indium gallium zinc oxide (ZnInGaO$_{4}$) in R3m, Sc at the Ga position, ordered host, defect in charge state 0; DFT (PBEsol); distance from Sc to O (the 3 nearest O) 2.00 Å; stretching force constant between Sc and O (the 3 nearest O) 9.2 eV/Å²; distance from Sc to O (the 4th to 5th nearest O) 2.07 Å; stretching force constant between Sc and O (the 4th to 5th nearest O) 5.0 eV/Å²